DFT results

Cl interstitial in amorphous In-Ga-Zn-O (In:Ga:Zn = 1:1:4), at a site where it rests at charge -1 as a chloride ion, with Cl bonded to Zn at 2.32 Å, Zn at 2.67 Å, Fermi level at the conduction band minimum, against ½Cl2
functional: r2SCAN
remark: a learned potential made the glass; not checked against measurements; one site in one model
formation energy in charge state -1: -1.50 eV

CF₂C(O)O(ads) on Rh(100)
functional: RPBE//rev-vdW-DF2
remark: the same calculation in rev-vdW-DF2 missed its lab check
energy of formation from H₂O(g), CH₄(g), HF(g) and H₂(g): 5.25 eV

Ni(CH₃N(CH₃)CH₂CHN(CH₃)CH₃)Cl₂ adsorbate on the Ni(111) slab
functional: rev-vdW-DF2
remark: this method missed its lab check; some starts fell apart, so it may be short-lived
formation energy w.r.t. Ni(s) + CH₄(g) + NH₃(g) + HCl(g) + H₂(g): 2.65 eV

CH₃CHOH adsorbed on the (110) face of molybdenum already covered with 2.3 cyclopentadienyl ligands per square nanometer, 1.75 nm² cell
functional: rev-vdW-DF2
remark: this method missed its lab check on clean surfaces
formation energy E_f with respect to gaseous CH₄, H₂O and H₂: 1.15 eV

Ta(NH3)Cp(CO)4 adsorbed on N-terminated ε-TaN(10-11)
functional: optB88-vdW//rev-vdW-DF2
remark: the same calculation in rev-vdW-DF2 missed its lab check
formation energy w.r.t. Ta(s) + CH₄(g) + H₂O(g) + NH₃(g) + H₂(g): 8.07 eV

near-interfacial O_i defect in an a-HfO₂/a-In₂O₃ stack, 2.9 Å into the amorphous In2O3 from interface 2, bonded to 1 Hf + 2 In at charge +1, bonded to 4 In at charge -2, Fermi level at the VBM of amorphous In2O3, against O2 molecules
functional: r2SCAN
remark: one site in one model; the defect moves or rebonds away from this site; a charge may be bound only by the small cell; not checked against measurements
defect formation energy in charge state +1: 0.08 eV

Al₂O₃/Al₀.₂₅Ga₀.₇₅N(0001) interface with a nearby aluminum vacancy, 4.1 Å into the Al0.25Ga0.75N from interface 2, the N face, (000-1), of Al0.25Ga0.75N against Al2O3, at a site bonded to 4 N, Fermi level at the VBM of Al0.25Ga0.75N, against fcc Al
functional: HSE06
remark: one site in one model; a hybrid's energy for a metal is a doubtful reference; not checked against measurements
defect formation energy in charge state 0: 9.67 eV
defect formation energy in charge state -1: 11.16 eV
defect formation energy in charge state -2: 13.15 eV
defect formation energy in charge state -3: 15.57 eV

cyclo[C(CH₃)CH₂CH₂CHCH] on ZrSi₂(021), Si-terminated, axes c < a < b
functional: RPBE//rev-vdW-DF2
remark: the same calculation in rev-vdW-DF2 missed its lab check
formation energy relative to CH₄(g) and H₂(g): 6.39 eV